Computed values

| compound | case | theory | remark | result |
|---|---|---|---|---|
| indium zinc oxide (amorphous, 1 In per 2 Zn) | metal atom (of those within 4 Å) whose 1s level changes most at an O vacancy (charge +2) | HSE06 on r²SCAN geometries | such values missed their lab check; a learned potential made the glass; some sites include a lasting rearrangement of the glass | absolute ⁶⁷Zn C_Q (mean of 22 sites where that metal is Zn) 45.6 MHz; smallest magnitude of C_Q = e²qQ/h for ⁶⁷Zn among 22 sites where the species is Zn 12.1 MHz; 22-site maximum of the magnitude of C_Q = eQV_zz/h for Zn-67 where the atom in question is Zn 56.2 MHz; 1σ scatter of absolute ⁶⁷Zn C_Q values over 22 sites occupied by Zn 12.5 MHz; magnitude of the ⁶⁷Zn quadrupole coupling constant C_Q (e²qQ/h), mean of 15 sites bonded to 3 O 51.9 MHz; magnitude of the ⁶⁷Zn quadrupole coupling constant C_Q (e²qQ/h), mean of 7 sites bonded to 4 O 32.0 MHz |
| indium zinc oxide (amorphous, 1 In per 3 Zn) | metal with a share of the trapped electrons at an O vacancy (charge 0) | LAK on r²SCAN geometries | such values missed their lab check; a learned potential made the glass; some sites may ionize in a larger cell; some sites aren't minima in HSE06; some sites include a lasting rearrangement of the glass | absolute ⁶⁷Zn C_Q (mean of 16 sites where that metal is Zn) 23.7 MHz; smallest magnitude of C_Q = e²qQ/h for ⁶⁷Zn among 16 sites where the species is Zn 9.3 MHz; 16-site maximum of the magnitude of C_Q = eQV_zz/h for Zn-67 where the atom in question is Zn 45.9 MHz; 1σ scatter of absolute ⁶⁷Zn C_Q values over 16 sites occupied by Zn 13.3 MHz |